Calculated properties

We ran r2SCAN+rVV10 on an AlInCl<sub>4</sub>(210) slab (Pnma) (terminated by Cl over Cl and Cl) and found that its mean of the two principal surface stresses (tension positive) is 0.1 N/m.